First-principles data

Formula  Symmetry  System  Theory  Remark  Calculated band gap [eV]  lab value
LiCuTe  F-43m, #216  -  HSE06  -  2.0  -
K2Ba3Nb2Re2O13  Cmcm, #63  -  r²SCAN  -  0.1  -
Fe5PdSb4  Cm  -  r²SCAN  -  0.0  -
ZnGe2(NH3)2(CH3)2SeS3  P1, #1  -  GW (G₀W₀@r2SCAN)  -  4.1  -
NiBBi  Pnma, #62  -  r2SCAN+rVV10  -  0.0  -
AlSnF7  Imma  -  HSE06  -  7.4  -
Zn2AlO2(AsO4)  P21/m, #11  -  r2SCAN+rVV10  -  2.4  -
HfTiF7  Amm2, #38  -  r2SCAN+U  -  1.9  -
ErHfZnSi2  Cmcm  -  r²SCAN  4f levels left out  0.0  -
BiVO4 (bismuth vanadate)  P21/m, #11  -  r²SCAN  -  1.2  -
K3AsS4 (potassium thioarsenate)  Pnma, #62  start: r²SCAN  GW (G₀W₀@r2SCAN)  -  4.4  -
K3AsSe2S2  Pnma, #62  -  HSE06  -  2.7  -
SnSb2Se3S  Pnma, #62  -  r2SCAN+rVV10  -  0.5  -
BiTi2O6  C2/c, #15  -  r2SCAN+rVV10  -  1.6  -
RuAs4  P21/c, #14  treated as non-magnetic  r2SCAN+rVV10  -  0.3  -
CaCuO2  C2/m  -  HSE06  -  3.0  CaCuO2 (P4/mmm): band gap 1.5 eV
InMo3S3  P63/m  -  HSE06 with spin-orbit coupling  -  0.0  -
Li2NiP4O12  P-1  -  HSE06  -  6.0  -
Sc2CSe  R-3m, #166  -  HSE06  -  0.0  -
Zr2AuIn2  Fdd2, #43  -  r²SCAN  -  0.0  -
NbSi  Cmcm, #63  -  r²SCAN  -  0.0  -
Fe6SiP2  P-6, #174  -  r²SCAN  -  0.0  -
SmCr2Si2  P4/nmm, #129  -  r²SCAN  4f levels left out  0.0  -
CrRh3O6  R3, #146  -  r2SCAN+U  -  1.2  -